Calculated properties

Calculations on monoclinic C$_4$H$_2$KN$_5$O$_6$ in P2$_1$/c with r2SCAN+rVV10 yield a valence-band separation E$_{v1}$ − E$_{v2}$ of 0.00 eV. With r2SCAN+rVV10, we obtain for tetragonal Cs$_5$AgO$_2$Se in P4/mmm a valence-band separation E$_{v1}$ − E$_{v2}$ of 0.00 eV. With r²SCAN, we obtain for rhombohedral KScO$_2$ in R-3m a valence-band separation E$_{v1}$ − E$_{v2}$ of 0.00 eV. With r2SCAN+rVV10, we obtain for orthorhombic RbNaAu$_2$Se$_2$ in Amm2 a valence-band separation E$_{v1}$ − E$_{v2}$ of 0.39 eV. With r²SCAN, we obtain for K2LaPrO4 in P2/m a valence-band separation E$_{v1}$ − E$_{v2}$ of 0.06 eV. Calculations on C7H11N3O2S in P-1 with r2SCAN+rVV10 yield a valence-band separation E$_{v1}$ − E$_{v2}$ of 0.01 eV. Calculations on monoclinic SrPb(OH)$_2$Br$_2$ in Cm with r²SCAN yield a valence-band separation E$_{v1}$ − E$_{v2}$ of 0.28 eV. With r2SCAN+rVV10, we obtain for C24H26N4O6S2 in P-1 a valence-band separation E$_{v1}$ − E$_{v2}$ of 0.86 eV. With r²SCAN, we obtain for hexagonal NaHg$_2$O$_2$Cl in P6$_2$22 a valence-band separation E$_{v1}$ − E$_{v2}$ of 0.00 eV. Calculations on hexagonal NaMgBr$_3$ in P-6c2 with r2SCAN+rVV10 yield a valence-band separation E$_{v1}$ − E$_{v2}$ of 0.00 eV. Calculations on cotunnite-type strontium dihydride with r²SCAN yield a valence-band separation E$_{v1}$ − E$_{v2}$ of 0.19 eV. With r²SCAN, we obtain for orthorhombic Li$_2$Mg$_3$F$_8$ in Cmce a valence-band separation E$_{v1}$ − E$_{v2}$ of 0.00 eV. With r²SCAN, we obtain for Zn2TeS in Cm a valence-band separation E$_{v1}$ − E$_{v2}$ of 0.30 eV. With r²SCAN, we obtain for orthorhombic KNaBi$_2$Ti$_4$O$_{12}$ in Amm2 a valence-band separation E$_{v1}$ − E$_{v2}$ of 0.11 eV. Calculations on triclinic C$_{10}$H$_8$O$_4$ in P-1 with r2SCAN+rVV10 yield a valence-band separation E$_{v1}$ − E$_{v2}$ of 0.00 eV. With r²SCAN, we obtain for Cs3Tm(PO4)2 in P-3m1 a valence-band separation E$_{v1}$ − E$_{v2}$ of 0.00 eV. Calculations on monoclinic LaZnF$_5$ in C2/c with r²SCAN yield a valence-band separation E$_{v1}$ − E$_{v2}$ of 0.40 eV. With r²SCAN, we obtain for ThAg2F6 in Immm, No. 71 a valence-band separation E$_{v1}$ − E$_{v2}$ of 0.03 eV. Calculations on monoclinic CaReO$_4$I in C2/m with r2SCAN+rVV10 yield a valence-band separation E$_{v1}$ − E$_{v2}$ of 0.25 eV. With r2SCAN+rVV10, we obtain for tetragonal Cs$_5$AtCl$_4$ in I4/m a valence-band separation E$_{v1}$ − E$_{v2}$ of 0.25 eV. With r2SCAN+rVV10, we obtain for orthorhombic monogermane in P2$_1$2$_1$2$_1$ a valence-band separation E$_{v1}$ − E$_{v2}$ of 0.00 eV. With r²SCAN, we obtain for wadeite-type K$_2$HfSi$_3$O$_9$ a valence-band separation E$_{v1}$ − E$_{v2}$ of 0.00 eV. With r2SCAN+rVV10, we obtain for monoclinic C$_2$H$_{11}$N$_2$O$_4$P in P2$_1$/c a valence-band separation E$_{v1}$ − E$_{v2}$ of 0.00 eV. With r²SCAN, we obtain for triclinic zirconium(IV) fluoride in P-1 a valence-band separation E$_{v1}$ − E$_{v2}$ of 0.15 eV.